DFT results

With r2SCAN+rVV10, we obtain for one adsorbed W atom on an Mo(211) substrate (remark: the slab's magnetism may be an artefact) a shortest distance to an Mo atom at the transition state of the lowest-barrier hop of 2.35 angstrom, a height above the topmost atom of the clean surface at the saddle point of the lowest-barrier hop of 1.02 angstrom, a Bader partial charge at the lowest-barrier hop's transition state of -0.27 e and a Hirshfeld spin moment (absolute value) of the diffusing adatom at the top of the lowest hopping barrier of 0.04 Bohr magnetons.